DFT results

According to DFT (r2SCAN), a (010) slab of Zn3V2TeO10 (P2_1/c, monoclinic) (slab: large) has a H2O adsorption energy with the functional used in this calculation of -1.60 eV. According to DFT (r2SCAN), a (130) slab of BaTbAgTe3 (Cmcm, orthorhombic) (slab: large) has a H2O adsorption energy with the functional used in this calculation of -0.91 eV. At the DFT (r2SCAN) level, a (11-23) slab of Sr2Hf7O16 (R-3, rhombohedral) shows a H2O adsorption energy with the functional used in this calculation of -0.93 eV. According to DFT (r2SCAN), the (10-11) surface of Cs2Pd(IO3)6 (R-3) has a H2O adsorption energy with the functional used in this calculation of -0.79 eV. At the DFT (r2SCAN) level, a (001) slab of SrCu2GeS4 (I-42m, tetragonal) shows a H2O adsorption energy with the functional used in this calculation of -0.67 eV. At the r2SCAN+rVV10 level, a (100) slab of PdAsS (P2_13, cubic) shows a H2O adsorption energy with the functional used in this calculation of -0.43 eV.